{"compound": "YCrF7", "space_group": "P21/c, monoclinic", "method": "r2SCAN+U", "volume [Å³ per atom]": 13}
{"compound": "CsAgZnI4", "space_group": "P21/m", "method": "r2SCAN+rVV10", "volume [Å³ per atom]": 39}